Compound	System	Method	Remark	Result
reaction CCH2CHC* + O* → CCHCHC* + OH* on the Ir(211) surface	-	r2SCAN+rVV10//rev-vdW-DF2	not checked against measurements	ΔE_r (each adsorbed species calculated separately) -0.04 eV
a-Si3N4 slab terminated by NH2 (4.3 nm⁻²) and NH (4.3 nm⁻²)	reaction Ru(PhEt)(Et-chd) → Ru(PhEt)* + Et-chd (Ru(PhEt)(Et-chd) = (1-ethyl-1,4-cyclohexadiene)(ethylbenzene)ruthenium) at a full inhibitor layer of butanal (bound by butanal → C4H8O*; 0.9 per nm²), surface cell area 1.16 nm²	rev-vdW-DF2//r2SCAN+rVV10	not checked against measurements; its edge-sharing tetrahedra may be unusually reactive; one patch of a glass that a learned potential made; the slab has a lower form	ΔE_r for non-interacting reactants going to non-interacting products 1.90 eV
clean (100) surface of TiN	reaction MoCl5 → MoCl4* + Cl* at a full inhibitor layer of HCOOH (bound by HCOOH → CHO2* + ½ H2; 5.6 per nm²), surface cell area 1.78 nm²	optB88-vdW//r2SCAN+rVV10	not checked against measurements; a product has no bond to the surface, and might desorb	ΔE_rxn (separated reactants → adsorbed products) 0.36 eV
Si(100)-(2×1), with one Cl on each dimer atom	reaction SiCl4 → SiCl3* + Cl* (opening one of the surface's Si-Si bonds), 1.18 nm² cell	HSE06-D3(BJ)//r2SCAN+rVV10	not checked against measurements	ΔE_rxn (separated reactants → adsorbed products, surface annealed) 1.70 eV
the reaction AlH(Me-amd)* → Al(Me-amd)* + H* on Al/Rh-terminated RhAl(110)	Me-amd: N,N'-dimethylacetamidinate	r2SCAN+rVV10//rev-vdW-DF2	this method puts whole depositions too far uphill	ΔE_r (each adsorbed species calculated separately) 0.00 eV
I loss from SiIOC(CH3)(CHC(CH3)(O))* to form SiOC(CH3)(CHC(CH3)(O))* + I* on IrSi(011) (Si-terminated, axis convention b < a < c)	-	RPBE//rev-vdW-DF2	not checked against measurements	ΔE_r (each adsorbed species calculated separately) 0.24 eV
surface decomposition of Ru(PF3)* to Ru* + PF3* over Ru(0001)	-	rev-vdW-DF2	this method puts whole depositions too far uphill; a bond is so stretched that an adsorbate may be little more than its pieces; a ligand is bound by another atom than usual	ΔE_r (each adsorbed species calculated separately) -0.04 eV
α-cristobalite SiO2(101) with 4.9 single silanols per nm²	reaction O-SiH(NMe2)2* + NH2 → O-Si(NMe2)2* + NH3 (hydrogen abstraction by a radical; following O-H* + SiH(NMe2)3 → O-SiH(NMe2)2* + HNMe2; the grafted Si is bonded to one O of the surface), 1.63 nm² cell	rev-vdW-DF2//r2SCAN+rVV10	not checked against measurements	final-state energy with the by-product desorbed, referenced to the isolated reactants -0.85 eV; energy of reaction with all products still adsorbed, relative to the isolated reactants -1.40 eV; energy cost of releasing the product molecule from the surface into the gas phase 0.55 eV
amorphous HfO2 with 6.7 OH per nm²	reaction MoO2Cl2 → MoO2Cl* + Cl* at a full inhibitor layer of acetylacetone (enol) (bound by Hacac + OH* → C5H7O2* + H2O; 3.3 per nm²), 1.19 nm² cell	r2SCAN+rVV10	not checked against measurements; a surface atom is drawn up, over an unknown barrier; one patch of a glass that a learned potential made	ΔE_rxn (separated reactants → adsorbed products) -0.50 eV
the reaction CH3CH* → CH3C* + H* on Si-terminated Mo5Si3(110)	-	r2SCAN+rVV10//rev-vdW-DF2	not checked against measurements	ΔE_r (each adsorbed species calculated separately) -0.34 eV
amorphous WO3 with 4.1 OH per nm² (a model of tungsten's native oxide)	reaction O-H* + MoCl5 → O-MoCl4* + HCl at a full inhibitor layer of (dimethylamino)trimethylsilane (bound by SiMe3(NMe2) + H* → SiC3H9* + C2H7N; 2.7 per nm²), 1.46 nm² cell	optB88-vdW//r2SCAN+rVV10	not checked against measurements; a product has no bond to the surface, and might desorb; a surface atom is drawn up, over an unknown barrier; its electronic state is in doubt; may be too low, as electrons probably enter the slab's coarsely sampled conduction band; one patch of a glass that a learned potential made	ΔE_rxn (separated reactants → adsorbed products) -0.57 eV
the reaction CNC(CH2)NC* → CNCNC* + CH2* on Ni(111)	-	optB88-vdW//rev-vdW-DF2	not checked against measurements	ΔE_r (each adsorbed species calculated separately) 1.65 eV
the reaction SiHN(C(CH3)(NCH(CH3)2))(CH(CH3)2)* → iPr-amd* + SiH* on Ni/Si-terminated NiSi(010) (axes b < a < c)	iPr-amd: N,N'-diisopropylacetamidinate	r2SCAN+rVV10//rev-vdW-DF2	not checked against measurements	ΔE_r (each adsorbed species calculated separately) -0.81 eV
transformation of surface-bound Ta(NH)I into surface-bound Ta(HI)N on the nitrogen-terminated (10-11) face of epsilon-TaN	-	RPBE//rev-vdW-DF2	this method puts whole depositions too far uphill	ΔE_r (each adsorbed species calculated separately) 2.33 eV
MoO(CH3)F3* → MoOF3* + CH3* on Mo(110)	-	rev-vdW-DF2	this method puts whole depositions too far uphill	ΔE_r (each adsorbed species calculated separately) -0.71 eV
CH3CO* → CH3* + CO* on Rh(211)	-	RPBE//rev-vdW-DF2	not checked against measurements	ΔE_r (each adsorbed species calculated separately) -0.55 eV
reaction Al(N(CH3)2)2Cl* → Al(N(CH3)2)Cl* + N(CH3)2* on Al-terminated θ-CuAl2(001)	-	RPBE//rev-vdW-DF2	this method puts whole depositions too far uphill	ΔE_r (each adsorbed species calculated separately) 0.11 eV
BO* → B* + O* on Si-terminated TaSi2(10-12)	-	rev-vdW-DF2	not checked against measurements; the surface itself rearranges	ΔE_r (each adsorbed species calculated separately) -0.63 eV
Cl-elimination step SiCl2OCH(CH2N(CH3)2)(CH3)(ad) → SiClOCH(CH2N(CH3)2)(CH3)(ad) + Cl(ad) on the Ni termination of δ-Ni2Si(100) (axis convention b < a < c)	-	optB88-vdW//rev-vdW-DF2	not checked against measurements	ΔE_r (each adsorbed species calculated separately) -0.15 eV
clean (111) surface of copper	reaction Hf(NEtMe)4 → C12H31HfN4* + H* (by C-H scission; Hf(NEtMe)4 = tetrakis(ethylmethylamido)hafnium) at a full inhibitor layer of 3-hexyne (bound by hexyne → C6H9* + ½ H2; 2.7 per nm²), less one molecule per cell,, surface cell area 1.48 nm²	r2SCAN+rVV10	not checked against measurements; a product has no bond to the surface, and might desorb; the inhibitors move aside, over an unknown barrier	ΔE_rxn (separated reactants → adsorbed products) 0.04 eV
H-terminated 4H-SiC(000-1) (except at the reaction site)	reaction SiH3* + H* → SiH2* + H2(g) (elimination from an adsorbed fragment; the group's H leaves with the other site's H) at two neighbouring top atoms (C-SiH3 and C-H), cell area 0.98 nm²	r2SCAN+rVV10	not checked against measurements	reaction energy to the separated products 2.01 eV; reaction energy (to the adsorbed products, before desorption) 1.95 eV; energy cost of releasing the product molecule from the surface into the gas phase 0.06 eV
amorphous Ta2O5 with 4.7 OH per nm²	reaction MoCl5 → MoCl4* + Cl* at a full inhibitor layer of acetic acid (bound by AcOH + OH* → C2H3O2* + H2O; 3.9 per nm²), less one molecule per cell,, 1.27 nm² cell	r2SCAN+rVV10	not checked against measurements; in the adsorbed product the ligand only bridges to the surface; one patch of a glass that a learned potential made; the slab has a lower form	ΔE_rxn (separated reactants → adsorbed products) -1.12 eV
splitting of adsorbed SiHI into adsorbed SiH and one iodine adatom on the silicon-terminated (10-11) plane of hexagonal MoSi2	-	rev-vdW-DF2	not checked against measurements; the surface itself rearranges	ΔE_r (each adsorbed species calculated separately) -0.60 eV
clean tungsten (110) surface	reaction C5H5* + H* → CpH (ligand's removal by adsorbed hydrogen; following CpH → C5H5* + H*), 1.13 nm² supercell	r2SCAN+rVV10	not checked against measurements	reaction energy to the separated products 3.69 eV; pre-desorption reaction energy (to adsorbed products) 0.80 eV; E_des (product) 2.89 eV